formula; space group; theory; remark; ΔH_mix relative to Pd2NiSn (P4/mmm) and Pd2AgSn (P4/mmm) [meV atom⁻¹]
Pd6NiAg2Sn3; C2/m, no. 12; vdW-DF-C09; doubtful: it includes the strain energy of another functional's geometry; 10.62